Compound  Space group  System  Theory  Remark  E$_{vac}$ − E$_{VBM}$ (semilocal DFT) [eV]  Semi-local DFT electron affinity (EA) [eV]  lab value
rhombohedral ordered GeTe$_{0.875}$Se$_{0.125}$  #160  (11$\bar{2}$0) facet  r2SCAN+rVV10  -  4.58  4.15  -
tetragonal MgCu$_2$SiTe$_4$  #82  (102) facet  r2SCAN+rVV10  -  5.17  4.35  -
CdGeO3 ilmenite  R-3  (01-12) surface, against: water  r2SCAN+rVV10  -  7.04  4.69  -
tetragonal CdSiP$_2$  #122  (110) facet, atoms: as cut  r2SCAN+rVV10  -  5.48  3.95  -
tetragonal Ga$_2$ZnGeN$_4$  #121  (110) facet  r2SCAN+rVV10  -  6.18  4.08  -
orthorhombic Sc$_2$TeSe$_2$  #70  (013) facet  r2SCAN+rVV10  about 0.3 eV more on a face of like energy  4.87  4.73  -
tetragonal BaTe$_3$  #113  (101) facet  r2SCAN  -  4.92  3.79  -
zircon-type VScO$_4$  -  (100) facet, atoms: as cut, against: InP  r2SCAN+rVV10  -  7.91  4.89  -
tetragonal DyAsO$_4$  #141  (100) facet  r2SCAN  4f levels left out  8.24  3.41  -
galena (PbS)  #225  (100) facet  r2SCAN+rVV10  -  4.31  3.69  PbS (Fm-3m): ionisation energy 5 eV (photoemission threshold), electron affinity 4.6 eV (300 K)
orthorhombic InYO$_3$  #62  (121) facet  r2SCAN+rVV10  about 0.8 eV less on a face of like energy  6.80  3.35  -
monoclinic NbCoO$_4$  #12  (110) facet, atoms: as cut  r2SCAN+rVV10  -  6.06  4.91  -